Within PBEsol+D3(BJ), AlB2P2Sb (space group P3m1) is found to have a heat of formation of 0.02 eV atom⁻¹.

Within DFT-r2SCAN, V2NbMoC3 (space group R3m) is found to have a heat of formation of -0.41 eV atom⁻¹.

Mo2CuAl5 (space group P4/mmm, #123) was studied in DFT (LDA), where its heat of formation equals -0.29 eV atom⁻¹.

Within DFT-r2SCAN, Pt6Ge2S (space group P-62m, #189) is found to have a heat of formation of -0.14 eV atom⁻¹.